DFT results

1. interface of β-Ga₂O₃ with β-(AlₓGa₁₋ₓ)₂O₃ (x = 0.75) on a (2̄01) β-Al₁.₂₅In₀.₂₅Ga₀.₅O₃ substrate: a dielectric-dependent hybrid + spin-orbit coupling conduction band lineup (β-Al₁.₅Ga₀.₅O₃ measured from β-Ga₂O₃) 1.230 eV, calculated band gap E_g of β-Ga₂O₃ 5.153 eV, calculated band gap E_g of β-Al₁.₅Ga₀.₅O₃ 6.774 eV
2. interface of HgₓZn₁₋ₓTe (x = 0.0625) with MgS₀.₃₁₂₅Se₀.₁₈₇₅Te₀.₅ on a (001) ZnTe substrate: HSE06 + spin-orbit coupling conduction band lineup (MgS₀.₃₁₂₅Se₀.₁₈₇₅Te₀.₅ measured from Hg₀.₀₆₂₅Zn₀.₉₃₇₅Te) 0.182 eV, valence band lineup (Hg₀.₀₆₂₅Zn₀.₉₃₇₅Te measured from MgS₀.₃₁₂₅Se₀.₁₈₇₅Te₀.₅) 0.942 eV, calculated band gap E_g of Hg₀.₀₆₂₅Zn₀.₉₃₇₅Te 1.778 eV, calculated band gap E_g of MgS₀.₃₁₂₅Se₀.₁₈₇₅Te₀.₅ 2.902 eV
3. interface of KTaₓNb₁₋ₓO₃ (x = 0.75) with PbTiO₃ on a (001) KTa₀.₇₅Nb₀.₂₅O₃ substrate: a dielectric-dependent hybrid + spin-orbit coupling (remark: this method failed a lab check: barrier for electrons) conduction band lineup (PbTiO₃ measured from KTa₀.₇₅Nb₀.₂₅O₃) 0.046 eV
4. interface of AlₓGa₁₋ₓAs (x = 0.1875) with InₓAl₁₋ₓAs (x = 0.0625) on a (001) GaAs substrate: HSE06 + spin-orbit coupling conduction band lineup (In₀.₀₆₂₅Al₀.₉₃₇₅As measured from Al₀.₁₈₇₅Ga₀.₈₁₂₅As) -0.008 eV, valence band lineup (Al₀.₁₈₇₅Ga₀.₈₁₂₅As measured from In₀.₀₆₂₅Al₀.₉₃₇₅As) 0.397 eV, calculated band gap E_g of Al₀.₁₈₇₅Ga₀.₈₁₂₅As 1.534 eV, calculated band gap E_g of In₀.₀₆₂₅Al₀.₉₃₇₅As 1.923 eV
5. β-Al0.25In0.5Ga1.25O3/β-Ga2O3 on β-In0.25Ga1.75O3(−201): a dielectric-dependent hybrid + spin-orbit coupling conduction band lineup (β-Ga₂O₃ measured from β-Al₀.₂₅In₀.₅Ga₁.₂₅O₃) -0.084 eV, calculated band gap E_g of β-Al₀.₂₅In₀.₅Ga₁.₂₅O₃ 4.630 eV, calculated band gap E_g of β-Ga₂O₃ 4.803 eV
6. interface of AlₓGa₁₋ₓN (x = 0.5625) with InₓAl₁₋ₓN (x = 0.0625) on a (0001) AlN substrate: HSE06 + spin-orbit coupling conduction band lineup (In₀.₀₆₂₅Al₀.₉₃₇₅N measured from Al₀.₅₆₂₅Ga₀.₄₃₇₅N) 0.268 eV, calculated band gap E_g of Al₀.₅₆₂₅Ga₀.₄₃₇₅N 4.539 eV, calculated band gap E_g of In₀.₀₆₂₅Al₀.₉₃₇₅N 4.974 eV
7. interface of Ge with HgₓMg₁₋ₓS (x = 0.125) on a (110) Ge substrate: HSE06 + spin-orbit coupling (remark: this method failed a lab check: barrier for electrons) conduction band lineup (Hg₀.₁₂₅Mg₀.₈₇₅S measured from Ge) 0.067 eV
8. In0.25Al0.3125Ga0.4375As0.6875Sb0.3125/InP on InP(110): HSE06 + spin-orbit coupling conduction band lineup (InP measured from In₀.₂₅Al₀.₃₁₂₅Ga₀.₄₃₇₅As₀.₆₈₇₅Sb₀.₃₁₂₅) -0.247 eV, valence band lineup (In₀.₂₅Al₀.₃₁₂₅Ga₀.₄₃₇₅As₀.₆₈₇₅Sb₀.₃₁₂₅ measured from InP) 0.643 eV, calculated band gap E_g of In₀.₂₅Al₀.₃₁₂₅Ga₀.₄₃₇₅As₀.₆₈₇₅Sb₀.₃₁₂₅ 0.988 eV, calculated band gap E_g of InP 1.384 eV